LiNbO3-type magnesium metasilicate, v_{Mg}^{0} defect, calculated in a cell of 40 atoms by DFT (LDA) => net μ_spin per cell 2 μB, highest spin magnetic moment among all atomic sites 0.253 μB
CsRbNi2Cl6 (P-6m2), v_{Cl}^{0} defect (site 2 of 2), calculated in a cell of 30 atoms by DFT (r2SCAN) => net μ_spin per cell 11 μB, highest spin magnetic moment among all atomic sites 1.602 μB
GaAlAs2 (Pmc21), v_{Al}^{0} defect, calculated in a cell of 32 atoms by DFT (PBE) (remark: doubtful) => net μ_spin per cell 0.114 μB, highest spin magnetic moment among all atomic sites 0.015 μB
Ge2SSe3 (C2), As_{Se} defect (site 1 of 2), 16.7% As doping by DFT (r2SCAN) => net μ_spin per cell 1 μB, highest spin magnetic moment among all atomic sites 0.336 μB